| formula | space group | system | method | result |
|---|---|---|---|---|
| B2La4N5 | No. 12 | neutral La vacancy defect (Vac_La) (10-fold site), calculated in a cell of 33 atoms | optB88-vdW | density of electronic states g(E) within roughly 0.4 eV on either side of the Fermi level 0.137 states/eV per atom |
| Al3Cu2NiY3 | No. 189 | - | GGA-PBEsol | density of electronic states g(E) within roughly 0.4 eV on either side of the Fermi level 0.744 states/eV per atom |
| La2MgNi4Sb3 | No. 115 | neutral La vacancy defect (Vac_La), calculated in a cell of 30 atoms | r²SCAN | mean outward displacement of first-shell atoms from the defect site -0.013 Å; maximum atomic displacement in the host lattice 0.166 Å |
| Cl6Fr2Te | No. 225 | - | PET-MAD-S 1.6 (machine-learned potential) | V/N 31.6 Å3/atom |